Simulation summary

* MnCoNi<sub>2</sub>B<sub>4</sub> (space group No. 25): r2SCAN total magnetic moment per atom 0.29 μB/atom
* Ti<sub>3</sub>Re<sub>3</sub>Si<sub>2</sub>B (space group No. 6): r2SCAN heat of formation -0.73 eV per atom